4-layer stack of BN in Ab Bc Ca Ab stacking, registry given bottom first, anions in caps by r2SCAN+rVV10 (remark: not checked against measurements) => VBM energy at K with the top-side vacuum level set to zero -5.731 eV, layer-resolved VBM weight (layer 1, numbered bottom to top) 100 %, layer-resolved VBM weight (layer 2, numbered bottom to top) 0.00 %, layer-resolved VBM weight (layer 3, numbered bottom to top) 0.00 %, layer-resolved VBM weight (layer 4, numbered bottom to top) 0.00 %, CBM at M vs. vacuum (top surface) -1.050 eV
Pca2_1 Hf₀.₅Zr₀.₅O₂:Ge with 6.25% Ge on the cation sublattice and 3.12% uncompensated O vacancies on the O sublattice, fully relaxed, single Hf₁₅Zr₁₅Ge₂O₆₂ SQS by r2SCAN+rVV10 => average dynamical charge of Ge, Born (transverse) 2.90 e, average dynamical charge of Hf, Born (transverse) 5.24 e, average dynamical charge of Zr, Born (transverse) 5.34 e, average dynamical charge of O, Born (transverse) -2.65 e
atomic H adsorbed on Al/Ni-terminated NiAl(110) precovered with 5.3 CH3 per nm², surface cell area 0.94 nm² by r2SCAN+rVV10//rev-vdW-DF2 (remark: the same calculation in rev-vdW-DF2 missed its lab check on clean surfaces) => E_form (ref. H₂(g)) -0.47 eV, ΔE_ads relative to the clean surface (positive = weaker adsorption) -0.02 eV
MoO₂Cl₂ adsorbate on 4H-SiC(0001) with a complete Si–H termination layer, non-dissociative adsorption, θ = 1.02 nm⁻² by r2SCAN+rVV10 => surface distortion energy 0.00 eV, adsorbate deformation energy 0.00 eV, interaction energy (E_int) of the distorted fragments, adsorbate and surface -0.30 eV, nonlocal correlation contribution to the adsorption energy (dispersion) -0.24 eV, change in zero-point energy upon adsorption 0.01 eV, top harmonic vibrational wavenumber of the adsorbate 1032 cm⁻¹
wurtzite ZnO (P63mc), Cu on Zn's site next to F on O's site, in its lowest form at each charge by HSE06 (remark: not checked against measurements) => change in charged-state formation energy at E_F = VBM, q = +1, hydrostatic ΔV/V = -1.5% 77 meV, change in charged-state formation energy at E_F = VBM, q = +1, hydrostatic ΔV/V = +1.5% -78 meV, ΔE_form (-2% biaxial strain, (001) plane, q = +1, E_F at VBM) 205 meV, ΔE_form (+2% biaxial strain, (001) plane, q = +1, E_F at VBM) -232 meV, ΔE_form (-1% strain, uniaxial stress ∥ [100], q = +1, E_F at VBM, most stable orientation) 42 meV, ΔE_form (+1% strain, uniaxial stress ∥ [100], q = +1, E_F at VBM, most stable orientation) -25 meV
H/Si(001)-(2×1), H-covered everywhere but the reaction site, reaction SiHCl3(g) → SiCl3* + H* (dissociative adsorption) at the two atoms of one dimer (bare Ge and bare Ge), 2.36 nm² surface cell by transition-state theory on HSE06-D3(BJ)//r2SCAN+rVV10 (remark: r2SCAN+rVV10 missed its lab check on barriers) => log10 of the surface reaction rate constant in s⁻¹, starting from the adsorbed state, at 800 °C 9.3, log10 of the surface reaction rate constant in s⁻¹, starting from the adsorbed state, at 1000 °C 9.7
dissociative (e, 2e) ionisation of an isolated Mn(allyl) molecule into a singly charged manganese cation and neutral allyl by PBE0-D3(BJ)//ωB97X-D3(BJ) (remark: not checked against measurements) => thermochemical onset at 0 K 8.41 eV
the gas-phase reaction In(OtBu)3 + H2O → In(OH)(OtBu)2 + tBuOH by ωB97M(2)//PBE0-D3(BJ) (remark: not checked against measurements) => 298 K reaction enthalpy 10.1 kJ/mol